Simulation summary

We ran PET-OMat-S+D3(BJ) (machine-learned potential) on triclinic ordered Hf0.5Zr0.5S2 [P-1] and found that its energy relative to the C2/m ordering with 33% unlike pairs is 0.394 meV atom⁻¹.